First-principles data

LC-ωPBE-D3(BJ)/SMD//B3LYP-D4 gives the aqueous oxidation of the Si-H bond of Si-H on the dimer of a nine-atom cage cut from Si(100) and capped with H (a cluster model of silicon) by peracetic acid (3 further explicit waters, etchant at 1 mol/L, one-step oxidation) (remark: this method missed its lab check) a Gibbs free energy of activation from the separated reactants, Si–O and H–O forming, Si–H and O–O breaking, H transferred, T = 25 °C of 153.8 kJ mol⁻¹.
ωB97M-V/C-PCM//B3LYP-D4 predicts that peracetic acid oxidation of the Si–H bond of the Si model cluster Si(SiH3)3–H in aqueous solution (etchant conc. 1 M, single-step oxidation, 3 added explicit H₂O) (remark: this method missed its lab check) has a Gibbs free energy of activation from the separated reactants, Si–O and H–O forming, Si–H and O–O breaking, H transferred, T = 25 °C of 155.1 kJ mol⁻¹.
PBE0-D3(BJ)/SMD//B3LYP-D4 predicts that the aqueous cleavage of the Sn-O bond of Sn(CH3)2(OH)-OSn(OH)2CH3 (a cluster model of a tin-oxo resist) by acid hydrolysis with H3O⁺ (extra explicit H2O: 3, etchant: 1 mol/L, reaction type: hydrolysis) (remark: this method missed its lab check; no saddle was found, so a constrained structure stands in for it; includes the metal's uptake of water; the metal may hold too few waters; forms with a further bridge, which can be much lower, were left out) has a ΔGTS relative to the free reactants for Sn–O bond scission at 25 °C of 3.9 kJ mol⁻¹.
ωB97M-V/SMD//B3LYP-D4 predicts that the aqueous cleavage of the Al-N bond of Al(OH)2(H2O)-NHAl(OH)2(H2O) (a cluster model of AlN) by water (helped by NH3) (3 further explicit waters, etchant at 1 mol/L, hydrolysis) (remark: this method missed its lab check; includes the metal's uptake of water; the metal may hold too few waters; forms with a further bridge, which can be much lower, were left out) has a ΔGTS relative to the free reactants for Al–N bond scission at 25 °C of 22.5 kJ mol⁻¹ and a Gibbs free energy of the product complex relative to the separated reactants at 25 °C of -72.0 kJ mol⁻¹.
LC-ωPBE-D3(BJ)/SMD//B3LYP-D4 gives H3O⁺-promoted hydrolysis in water of the Hf-O bond in Hf(OH)3-OSi(OH)3, a cluster model of hafnium silicate (extra explicit H2O: 3, etchant: 1 mol/L, reaction type: hydrolysis) (remark: this method missed its lab check; includes the metal's uptake of water; the metal may hold too few waters; forms with a further bridge, which can be much lower, were left out) a ΔGTS relative to the free reactants for Hf–O bond scission at 25 °C of -0.2 kJ mol⁻¹.